Computed values

formula & symmetry & method & DOS within ~0.4 eV of E_F [states/eV per atom] & mixing energy relative to ZrMoSi and ZrMoGe in the Pnma structure [meV/atom] \\
\hline
Zr4Mo4Si3Ge & Pm & DFT-r2SCAN & 0.436 & -0.689 \\